Task: estimate the r²SCAN ΔSCF on r²SCAN+rVV10 geometries result for a surface W atom (bonded to H and 10 W, and to N and Zr of the adsorbate; level with the adsorbate-free surface's top heavy atom) beside reacted Zr(NMe2)4 (split into C8H23N4Zr (on W) and H (on W)) on bare W(110) (coverage 0.88 per nm²) (remark: its lab check passed, but had no case like this; other products may be lower).
Answer: W 4f7/2 XPS peak position on a Fermi-referenced binding-energy scale calibrated with one measured line 31.27 eV, EB(W 4f7/2) − EB(substrate W 4f7/2) -0.12 eV, initial-state contribution to the substrate-referenced tungsten 4f7/2 binding-energy shift -0.02 eV and core-hole screening contribution to the W 4f7/2 BE shift relative to the substrate signal -0.10 eV